r²SCAN predicts that Gd2(CO3)3 in I213 has an electric field gradient V_zz at Gd of 8.40 ×10²¹ V/m², an asymmetry parameter of the electric field gradient at Gd of 0.00, a magnitude of C_Q(Gd) of 258 MHz, a position of the highest-frequency peak in the gadolinium NQR spectrum of 129 MHz, an electric field gradient V_zz at C of 2.95 ×10²¹ V/m² and an asymmetry parameter of the electric field gradient at C of 0.13.

r²SCAN gives SrCuO2 in Cmcm an electric field gradient V_zz at Sr of 2.58 ×10²¹ V/m², an asymmetry parameter of the electric field gradient at Sr of 0.06, a magnitude of C_Q(Sr) of 19.0 MHz, a position of the highest-frequency peak in the strontium NQR spectrum of 3.17 MHz, an electric field gradient V_zz at Cu of 2.36 ×10²¹ V/m² and an asymmetry parameter of the electric field gradient at Cu of 0.76.

r²SCAN+rVV10 predicts that the sodium gallium hafnium chloride NaGaHfCl6 in P-31c has an electric field gradient V_zz at Na of 0.21 ×10²¹ V/m², an asymmetry parameter of the electric field gradient at Na of 0.00, a magnitude of C_Q(Na) of 0.540 MHz, a position of the highest-frequency peak in the sodium NQR spectrum of 0.270 MHz, an electric field gradient V_zz at Ga of 0.20 ×10²¹ V/m² and an asymmetry parameter of the electric field gradient at Ga of 0.00.

r²SCAN predicts that Cu2MgSiSe2S2 in Fmm2 has an electric field gradient V_zz at S of 10.3 ×10²¹ V/m², an asymmetry parameter of the electric field gradient at S of 0.36, a magnitude of C_Q(S) of 17.4 MHz and a position of the highest-frequency peak in the sulfur NQR spectrum of 8.86 MHz.

r²SCAN predicts that the Zr-Ti-In compound ZrTi4In in Cmmm has an electric field gradient V_zz at Zr of -2.75 ×10²¹ V/m², an asymmetry parameter of the electric field gradient at Zr of 0.27, a magnitude of C_Q(Zr) of 11.7 MHz, a position of the highest-frequency peak in the zirconium NQR spectrum of 3.46 MHz, an electric field gradient V_zz at In of 7.74 ×10²¹ V/m² and an asymmetry parameter of the electric field gradient at In of 0.05.

r²SCAN+rVV10 gives the scandium indium bromide ScIn2Br5 in C2/c an electric field gradient V_zz at Sc of 2.67 ×10²¹ V/m², an asymmetry parameter of the electric field gradient at Sc of 0.77, a magnitude of C_Q(Sc) of 14.2 MHz, a position of the highest-frequency peak in the scandium NQR spectrum of 2.85 MHz, an electric field gradient V_zz at In of -3.81 ×10²¹ V/m² and an asymmetry parameter of the electric field gradient at In of 0.93.

r²SCAN predicts that ZnSnGe2O6 in C2/c has an electric field gradient V_zz at Zn of 10.6 ×10²¹ V/m², an asymmetry parameter of the electric field gradient at Zn of 0.64, a magnitude of C_Q(Zn) of 31.4 MHz, a position of the highest-frequency peak in the zinc NQR spectrum of 8.81 MHz, an electric field gradient V_zz at Sn of -22.3 ×10²¹ V/m² and an asymmetry parameter of the electric field gradient at Sn of 0.45.

r²SCAN gives the lanthanum aluminum oxide LaAl3O6 in C2/c an electric field gradient V_zz at La of -25.5 ×10²¹ V/m², an asymmetry parameter of the electric field gradient at La of 0.58, a magnitude of C_Q(La) of 127 MHz and a position of the highest-frequency peak in the lanthanum NQR spectrum of 26.2 MHz.

r²SCAN gives the lanthanum manganese phosphide LaMn5P3 in Cmcm an electric field gradient V_zz at La of -6.87 ×10²¹ V/m², an asymmetry parameter of the electric field gradient at La of 0.61, a magnitude of C_Q(La) of 34.2 MHz and a position of the highest-frequency peak in the lanthanum NQR spectrum of 7.04 MHz.

r²SCAN+rVV10 gives RbGeBrF2 in P21/m an electric field gradient V_zz at F of 10.6 ×10²¹ V/m² and an asymmetry parameter of the electric field gradient at F of 0.02.

r²SCAN+U predicts that MnAsO2 in P-1 has an electric field gradient V_zz at Mn of 1.53 ×10²¹ V/m², an asymmetry parameter of the electric field gradient at Mn of 0.37, a magnitude of C_Q(Mn) of 12.2 MHz, a position of the highest-frequency peak in the manganese NQR spectrum of 3.56 MHz, an electric field gradient V_zz at As of 23.9 ×10²¹ V/m² and an asymmetry parameter of the electric field gradient at As of 0.02.

r²SCAN gives Cs2LiNp3O12 in R-3m an electric field gradient V_zz at Cs of 1.29 ×10²¹ V/m², an asymmetry parameter of the electric field gradient at Cs of 0.00, a magnitude of C_Q(Cs) of 0.107 MHz, a position of the highest-frequency peak in the cesium NQR spectrum of 0.023 MHz, an electric field gradient V_zz at Li of 0.021 ×10²¹ V/m² and an asymmetry parameter of the electric field gradient at Li of 0.00.

r²SCAN gives the yttrium iridium aluminum boride YIr2AlB in Cmcm an electric field gradient V_zz at B of -2.27 ×10²¹ V/m², an asymmetry parameter of the electric field gradient at B of 0.07, a magnitude of C_Q(B) of 2.23 MHz and a position of the highest-frequency peak in the boron NQR spectrum of 1.12 MHz.

r²SCAN predicts that the strontium magnesium iridium oxide Sr3MgIr2O9 in P-3m1 has an electric field gradient V_zz at Mg of -0.04 ×10²¹ V/m².

r²SCAN gives the barium cobalt silicide BaCo2Si2 in I4/mmm an electric field gradient V_zz at Ba of -13.2 ×10²¹ V/m², an asymmetry parameter of the electric field gradient at Ba of 0.00, a magnitude of C_Q(Ba) of 75.5 MHz, a position of the highest-frequency peak in the barium NQR spectrum of 37.7 MHz, an electric field gradient V_zz at Co of -2.59 ×10²¹ V/m² and an asymmetry parameter of the electric field gradient at Co of 0.00.

r²SCAN predicts that Zr2Pd2CuAgIn2 in P-4m2 has an electric field gradient V_zz at Zr of -0.93 ×10²¹ V/m², an asymmetry parameter of the electric field gradient at Zr of 0.02, a magnitude of C_Q(Zr) of 3.96 MHz, a position of the highest-frequency peak in the zirconium NQR spectrum of 1.19 MHz, an electric field gradient V_zz at Cu of 0.11 ×10²¹ V/m² and an asymmetry parameter of the electric field gradient at Cu of 0.00.

r²SCAN predicts that RbIF8 in P4/nmm has an electric field gradient V_zz at Rb of 3.32 ×10²¹ V/m², an asymmetry parameter of the electric field gradient at Rb of 0.00, a magnitude of C_Q(Rb) of 10.7 MHz, a position of the highest-frequency peak in the rubidium NQR spectrum of 5.36 MHz, an electric field gradient V_zz at I of 3.08 ×10²¹ V/m² and an asymmetry parameter of the electric field gradient at I of 0.00.

r²SCAN predicts that the sodium scandium neptunium sulfide Na3Sc2NpS6 in C2/m has an electric field gradient V_zz at Sc of 0.24 ×10²¹ V/m², an asymmetry parameter of the electric field gradient at Sc of 0.15, a magnitude of C_Q(Sc) of 1.25 MHz and a position of the highest-frequency peak in the scandium NQR spectrum of 0.268 MHz.

r²SCAN predicts that the Mg-Rh-In compound Mg2Rh2In in Immm has an electric field gradient V_zz at Mg of -1.43 ×10²¹ V/m², an asymmetry parameter of the electric field gradient at Mg of 0.39, a magnitude of C_Q(Mg) of 6.88 MHz, a position of the highest-frequency peak in the magnesium NQR spectrum of 2.01 MHz, an electric field gradient V_zz at Rh of -9.59 ×10²¹ V/m² and an asymmetry parameter of the electric field gradient at Rh of 0.07.

r²SCAN+rVV10 predicts that the cobalt palladium telluride CoPd2Te6 in P-31m has an electric field gradient V_zz at Co of 1.60 ×10²¹ V/m², an asymmetry parameter of the electric field gradient at Co of 0.00, a magnitude of C_Q(Co) of 16.3 MHz, a position of the highest-frequency peak in the cobalt NQR spectrum of 3.49 MHz, an electric field gradient V_zz at Pd of 1.93 ×10²¹ V/m² and an asymmetry parameter of the electric field gradient at Pd of 0.00.

r²SCAN+rVV10 gives the palladium aluminum telluride PdAlTe4 in C2/m an electric field gradient V_zz at Pd of -1.71 ×10²¹ V/m², an asymmetry parameter of the electric field gradient at Pd of 0.75, a magnitude of C_Q(Pd) of 27.3 MHz, a position of the highest-frequency peak in the palladium NQR spectrum of 7.51 MHz, an electric field gradient V_zz at Al of 0.63 ×10²¹ V/m² and an asymmetry parameter of the electric field gradient at Al of 0.58.

r²SCAN gives the Pt-In-Ga compound Pt9In2Ga in P4/mmm an electric field gradient V_zz at In of 0.77 ×10²¹ V/m², an asymmetry parameter of the electric field gradient at In of 0.00, a magnitude of C_Q(In) of 14.4 MHz, a position of the highest-frequency peak in the indium NQR spectrum of 2.40 MHz, an electric field gradient V_zz at Ga of -0.79 ×10²¹ V/m² and an asymmetry parameter of the electric field gradient at Ga of 0.00.

r²SCAN gives the iron cobalt zinc carbide Fe2Co4Zn2C in I4/mmm an electric field gradient V_zz at Fe of -5.11 ×10²¹ V/m², an asymmetry parameter of the electric field gradient at Fe of 0.00, an electric field gradient V_zz at Co of 4.37 ×10²¹ V/m², an asymmetry parameter of the electric field gradient at Co of 0.18, a magnitude of C_Q(Co) of 44.3 MHz and a position of the highest-frequency peak in the cobalt NQR spectrum of 9.47 MHz.

r²SCAN predicts that the Cr-Rh-Ir compound CrRh3Ir12 in P4/mmm has an electric field gradient V_zz at Cr of -0.97 ×10²¹ V/m², an asymmetry parameter of the electric field gradient at Cr of 0.00, a magnitude of C_Q(Cr) of 3.52 MHz and a position of the highest-frequency peak in the chromium NQR spectrum of 1.76 MHz.